## Hf3 Pd2 Ti1 in #99
HSE12s results
stiffness matrix element C33: 152.7 GPa
stiffness matrix element C44: 66.58 GPa
Hill-averaged Poisson ratio: 0.341
aggregate compressional wave velocity VP: 4.208 km s⁻¹
transverse acoustic velocity vT in polycrystalline form: 2.068 km s⁻¹
Debye temperature from elastic constants: 260.7 K

## Ga2 Ir2 Sc1 in #139
DFT-PBEsol results
stiffness matrix element C33: 231.2 GPa
stiffness matrix element C44: 19.05 GPa
Hill-averaged Poisson ratio: 0.407
aggregate compressional wave velocity VP: 4.206 km s⁻¹
transverse acoustic velocity vT in polycrystalline form: 1.664 km s⁻¹
Debye temperature from elastic constants: 219.7 K

## Br6 Sn1 Zr1 in #148
HSEsol results
stiffness matrix element C33: 32.94 GPa
stiffness matrix element C44: 15.82 GPa
Hill-averaged Poisson ratio: 0.245
aggregate compressional wave velocity VP: 2.642 km s⁻¹
transverse acoustic velocity vT in polycrystalline form: 1.535 km s⁻¹
Debye temperature from elastic constants: 160.4 K

## Ti3 V1 W2 in #123
DFT-HSE06 results
remark: not the ground state; doubtful: it relaxed to a cell whose proportions differ from the given one's by over 8%
stiffness matrix element C33: 302.9 GPa
stiffness matrix element C44: 17.36 GPa
Hill-averaged Poisson ratio: 0.394
aggregate compressional wave velocity VP: 4.897 km s⁻¹
transverse acoustic velocity vT in polycrystalline form: 2.046 km s⁻¹
Debye temperature from elastic constants: 275.2 K

## Cu1 F2 Na1 in #166
DFT-PBEsol results
stiffness matrix element C33: 152.5 GPa
stiffness matrix element C44: 8.96 GPa
Hill-averaged Poisson ratio: 0.359
aggregate compressional wave velocity VP: 3.809 km s⁻¹
transverse acoustic velocity vT in polycrystalline form: 1.785 km s⁻¹
Debye temperature from elastic constants: 247.4 K

## N2 Si1 Ti3 in #194
DFT-PBEsol results
stiffness matrix element C33: 400.2 GPa
stiffness matrix element C44: 175.0 GPa
Hill-averaged Poisson ratio: 0.239
aggregate compressional wave velocity VP: 9.053 km s⁻¹
transverse acoustic velocity vT in polycrystalline form: 5.302 km s⁻¹
Debye temperature from elastic constants: 784.7 K

## BaZrCu in P4/nmm
DFT-PBEsol results
stiffness matrix element C33: 55.06 GPa
stiffness matrix element C44: 16.43 GPa
direction-averaged ωp: 3.263 eV
Drude ħω_p (ab-plane component): 3.631 eV
bulk resistivity × MFP, directional mean: 13.12 10⁻¹⁶ Ω m²
in-plane ρ0 × λ (⊥ c): 10.70 10⁻¹⁶ Ω m²

## Al1 Cd1 Ni1 Zr1 in #187
DFT-PBEsol results
stiffness matrix element C33: 219.1 GPa
stiffness matrix element C44: 61.68 GPa
Hill-averaged Poisson ratio: 0.298
aggregate compressional wave velocity VP: 5.332 km s⁻¹
transverse acoustic velocity vT in polycrystalline form: 2.862 km s⁻¹
Debye temperature from elastic constants: 370.8 K